Benchmark for Zn2In2S5 (P63mc)

Band gap: calculated: r2SCAN+D3(BJ) 0.43 eV; PBE+D3(BJ) 0.18 eV; HSE06 0.86 eV; DD-r2SCANH with spin-orbit coupling 1.06 eV; r2SCAN+rVV10 0.38 eV | lab: 2.65 eV (optical gap, hexagonal, 77 K, from fundamental absorption edge)
Lattice constant a: calculated: PBE+D3(BJ) 3.872 Å | lab: 3.85 Å (IIa, 300 K)
Lattice constant c: calculated: PBE+D3(BJ) 30.25 Å | lab: 30.85 Å (hexagonal, polytype II_a)